{"formula": "KTlCu4Nb2S8", "sg": "Pm", "case": "+2% biaxial strain in the (100) plane", "xc": "MACE-MPA-0 (machine-learned potential)", "cell volume per atom [Å3/atom]": 25.3}
{"formula": "In4GaP2Sb3", "sg": "R3m, no. 160", "case": "(0001) biaxial strain, ε = -1%", "xc": "DFT (r2SCAN)", "cell volume per atom [Å3/atom]": 29.6}
{"formula": "Nb2Ni3Co", "sg": "R-3m, no. 166", "xc": "HSE03", "cell volume per atom [Å3/atom]": 12.6}
{"formula": "NbPt2S3Se3", "sg": "Cm, no. 8", "xc": "HSE06+D3(BJ)", "cell volume per atom [Å3/atom]": 19.3}